Simulation summary

[LDA] CuGaI4 [C2/m], sheet, 2 layers: cleavage energy = 0.22 J m-2
[PET-MAD-S 1.6+D3(BJ) (machine-learned potential)] Sn2SSe3 [C2/m], sheet, 2 layers: cleavage energy = 0.31 J m-2